DFT results

Formula & Space group & System & Functional & Remark & Result \\
\hline
isolated Ti⁰–Ag⁰ atom pair & - & lowest-lying state found, measured from the free-atom dissociation limit & scalar-relativistic LDA & not checked against measurements & interaction energy (0.25 Å apart) 10575.2 eV; interaction energy (0.3 Å apart) 6926.3 eV; interaction energy (0.35 Å apart) 4648.7 eV; interaction energy (0.4 Å apart) 3250.1 eV; interaction energy (0.45 Å apart) 2341.0 eV; interaction energy (0.5 Å apart) 1731.1 eV \\
W(110) (clean) vs. a-SiO2 (4.1 OH nm⁻²) & - & initial uptake of (cyclopentadienyl)tris(dimethylamido)hafnium after the inhibitor acetylacetone (enol) (100 Pa; a full layer wherever it stays), precursor partial pressure 10 Pa & transition-state theory on r²SCAN+rVV10 (no better than guessing on published processes) & this method missed its lab check on sticking probabilities; first steps on ideal surfaces, not a film's selectivity; one patch of a glass that a learned potential made; the slab has a lower form; this approach missed its lab check on selectivity; uptake on W(110) may be too low & log10 of the uptake rate on W(110) over that on SiO2 (150 °C) -29.7; log10 of the uptake rate on W(110) over that on SiO2 (250 °C) -26.1; log10 of the uptake rate on W(110) over that on SiO2 (350 °C) -23.7 \\
polar orthorhombic (Pca21) ZrO2 with Sc on 6.25% of the cation sites and compensating vacancies on 1.56% of the O sites & - & clamped to the polar phase's (001) plane at 0% biaxial strain, in its own lowest orientation, one quasi-random Zr30Sc2O63 cell & r2SCAN meta-GGA & not checked against measurements & energy relative to the polar Pca21 film 0.0 meV per formula unit \\
gaseous SiCl(NH2)3 & - & name: triaminochlorosilane & ωB97M-V//ωB97X-D3(BJ) & - & change in the cation's energy on relaxing from the neutral's geometry -0.56 eV \\
hydroxylated m-ZrO2(001) (7.5 bridging OH nm⁻²) & - & reaction O-H* + AlEt3 → O-AlEt2* + C2H6 (first ligand exchange), in-plane supercell area 1.07 nm² & ωB97M-V//r²SCAN+rVV10 & not checked against measurements & adsorption energy before reaction (negative if bound) -1.98 eV; reaction energy (from the separated reactants to the separated products) -2.45 eV; reaction energy (from the separated reactants to the separated products, at the best site found) -3.43 eV; reaction energy (from the separated reactants to the adsorbed products, before desorption) -2.81 eV; desorption energy of the gaseous product 0.37 eV \\
gas-phase reaction WF5 → WF4 + F & - & - & a collision-limit estimate on CCSD(T)//PBE0-D3(BJ) & not checked against measurements & log10 of an upper bound on the high-pressure rate constant in s⁻¹ (200 °C) -32.2; log10 of an upper bound on the high-pressure rate constant in s⁻¹ (300 °C) -23.7; log10 of an upper bound on the high-pressure rate constant in s⁻¹ (400 °C) -17.8 \\
second TS of Si-N bond scission by the HF2⁻ ion in aqueous solution (Si(NH2)2(OH)-N(SiH3)2 cluster model of silicon nitride) & - & 3 further explicit waters, etchant at 1 mol/L, associative path; at this point: 2 H transfers & ωB97M-V/SMD//B3LYP-D4 & - & Si-N Wiberg bond order (bond to the leaving group) 0.63; intrinsic atomic orbital charge on the central Si 1.78 e; intrinsic atomic orbital charge on the leaving N -1.34 e \\
a single Cu adatom at a B step (with a triangular microfacet), with Si in every second site of its edge, of Cu(111) & - & - & transition-state theory on r²SCAN+rVV10 & this method missed its lab check on barriers; the added element's arrangement is assumed; only a scale, as the barrier is under 3 kT & rate per path of hopping on the terrace (250 °C) 1.9e+11 s⁻¹; rate per path of hopping on the terrace (400 °C) 3.2e+11 s⁻¹ \\
interstitial H in amorphous In-Zn oxide (In:Zn = 1:2) & - & - & HSE06 (relaxed in HSE06) & a learned potential made the glass; not checked against measurements & standard deviation over sites of the lowest single-hop barrier (charge +1, the proton moves to another O) 0.25 eV \\
tBuNH2 adsorbed on α-cristobalite SiO2(101) with 4.9 single silanols per nm² & - & molecular adsorption, coverage 0.61 nm⁻² & RPBE-D3//r²SCAN+rVV10 & the same calculation in r2SCAN+rVV10 missed its lab check & adsorption energy (negative if bound) -0.94 eV \\
Rh(CO) + CO dissociation channel of the isolated Rh(CO)2 molecule & - & - & B2GP-PLYP-D3(BJ)//ωB97X-D3(BJ) & not checked against measurements & bond dissociation energy at 0 K 1.61 eV \\
h-BN & P63/mmc & Li on B's site & HSE06 hybrid DFT & - & emission width at 300 K (electron capture at charge 0) 0.61 eV \\
CH2F2/NH-terminated TiN(111), NH filling the next N layer & - & molecular adsorption, coverage 1.08 nm⁻² & r²SCAN+rVV10 & an idealized termination & net Bader charge on the adsorbate -0.02 e; work function change on adsorption 0.20 eV \\
wurtzite GaN alloyed with Mg and Ti at 8.33% and 8.33% of the cation sites, respectively & - & (0001)-oriented film at +2% biaxial strain, single Ga40Mg4Ti4N48 special quasirandom structure & DFT-LDA & not checked against measurements & static permittivity perpendicular to c (at fixed strain) 11.12; static permittivity along c (at fixed strain) 12.83 \\
the gas-phase insertion ZrCl4 + SiCl2 → Zr(SiCl3)Cl3 & - & - & ωB97M-V//ωB97X-D3(BJ) & this method missed its lab check on transition metals' reaction enthalpies; the bond is only partly broken in the product & reaction enthalpy at 298 K -36.2 kJ/mol; Gibbs energy of reaction at 100 °C and 1 bar 23.2 kJ/mol; Gibbs energy of reaction at 200 °C and 1 bar 40.0 kJ/mol; Gibbs energy of reaction at 300 °C and 1 bar 56.8 kJ/mol; Gibbs energy of reaction at 400 °C and 1 bar 73.6 kJ/mol \\
Si–H bond cleavage by aqueous NH3 in Si(OSiH3)3-H (a cluster model of the native oxide on Si) & - & associative pathway, 3 additional explicit waters, etchant concentration 1 mol/L & LC-ωPBE-D3(BJ)/SMD//B3LYP-D4 & this method missed its lab check & Gibbs energy of the reactant complex relative to the separated reactants (25 °C) 38.9 kJ/mol; Gibbs energy of the first transition state relative to the separated reactants (Si-N forms and Si-O forms, 25 °C) 90.5 kJ/mol; Gibbs energy of the intermediate relative to the separated reactants (adduct, 25 °C) 69.4 kJ/mol; Gibbs energy of the second transition state relative to the separated reactants (Si-H breaks and 3 H transfers, 25 °C) 128.8 kJ/mol; Gibbs energy of the product complex relative to the separated reactants (25 °C) -36.4 kJ/mol \\